* monoclinic vanadium sesquioxide: a test of r²SCAN+U's magnetic order (no splitting calculated) average altermagnetic spin splitting (HSE06) 0.000 eV
* Fe3AlF12 (C2): a test of r²SCAN+U's magnetic order (no splitting calculated) (remark: not an altermagnet) average altermagnetic spin splitting (HSE06) 0.000 eV
* Ba2Mn2O5 (C2): HSE06 hybrid DFT average altermagnetic spin splitting (HSE06) 0.038 eV
* MnMoO4 (I41md): a test of r²SCAN+U's magnetic order (no splitting calculated) average altermagnetic spin splitting (HSE06) 0.000 eV
* Sr16Cu8O23 (P-1): a test of r²SCAN+U's magnetic order (no splitting calculated) (remark: not an altermagnet) average altermagnetic spin splitting (HSE06) 0.000 eV
* BaMnO2 (Imma): a test of r²SCAN's magnetic order (no splitting calculated) (remark: not an altermagnet) average altermagnetic spin splitting (HSE06) 0.000 eV
* Fe2F7 (Imma): a test of r²SCAN+U's magnetic order (no splitting calculated) average altermagnetic spin splitting (HSE06) 0.000 eV
* Na2VI4 (I41/amd): HSE06 hybrid DFT average altermagnetic spin splitting (HSE06) 0.030 eV
* MgNiGeO4 (Imma): HSE06 hybrid DFT average altermagnetic spin splitting (HSE06) 0.068 eV
* iron tetrafluoride (Fdd2): a study of an altermagnet's splitting in HSE06 (with r²SCAN+U's k-mesh correction) (remark: from a coarse k-mesh) average altermagnetic spin splitting (HSE06) 0.058 eV
* hexagonal cerium(III) oxide: a test of r²SCAN+U's magnetic order (no splitting calculated) (remark: not an altermagnet) average altermagnetic spin splitting (HSE06) 0.000 eV
* Fe2V2O7 (Fdd2): HSE06 hybrid DFT average altermagnetic spin splitting (HSE06) 0.083 eV
* CuBeO2 (P42/mmc): a study of an altermagnet's splitting in HSE06 (with r²SCAN+U's k-mesh correction) (remark: from a coarse k-mesh) average altermagnetic spin splitting (HSE06) 0.248 eV
* nickel pyrovanadate (Fdd2): HSE06 hybrid DFT average altermagnetic spin splitting (HSE06) 0.048 eV
* Bi2O3(SeO4) (P21): a test of r²SCAN's magnetic order (no splitting calculated) (remark: not an altermagnet) average altermagnetic spin splitting (HSE06) 0.000 eV
* iron antimonate (Pnc2): a study of an altermagnet's splitting in HSE06 (with r²SCAN+U's k-mesh correction) (remark: from a coarse k-mesh) average altermagnetic spin splitting (HSE06) 0.040 eV